According to r2SCAN meta-GGA, Na3Tl3IrO8 in No. 166 has an average volume per atom of 14.1 Å^3/atom.
According to r2SCAN meta-GGA, Ba2PdAl7 in P-4m2 has an average Bader volume of Ba of 26.4 Å3, an average Bader volume of Pd of 28.4 Å3 and an average Bader volume of Al of 21.3 Å3.
According to r²SCAN+rVV10, La8P4Se3 in C2/m has an average Bader volume of La of 25.7 Å3, an average Bader volume of P of 32.9 Å3 and an average Bader volume of Se of 32.8 Å3.
According to r2SCAN meta-GGA, La2Cu5Si3 in No. 72 has a color coordinate L* of 71, a CIELAB red-green coordinate a* of 5, a CIELAB b* of 0.00 and a C* (CIELAB color) of 5.
According to r²SCAN+rVV10 shifted to the HSE06 gap, Eu2AtBr3 in P63mc has a long-wavelength refractive index of 1.87, an ε_∞ of 3.49, an index of refraction at 589 nm of 1.93, a long-wavelength birefringence of 0.077, a birefringence at 589 nm of 0.105 and an Abbe number of 16.
At the r2SCAN meta-GGA level, Zr2AlN in P63/mmc shows a Zr 4d projected DOS at the Fermi level (states/eV per Zr atom) of 0.58, an Al 3p projected DOS at the Fermi level (states/eV per Al atom) of 0.18 and a N 2p projected DOS at the Fermi level (states/eV per N atom) of 0.059.
According to r2SCAN meta-GGA, Sc7Hf in Immm has a Fermi-level DOS including spin-orbit effects of 1.13 per eV per atom and a cohesion energy calculated with SO coupling of 4.18 eV per atom.
According to r2SCAN meta-GGA, YMgPd5Si2 in No. 123 has an abs. cross section per particle volume (small sphere in water, 400–700 nm) of 15 μm²/μm³ and an abs. cross section per particle volume (small sphere in water, 700–1350 nm) of 4.1 μm²/μm³.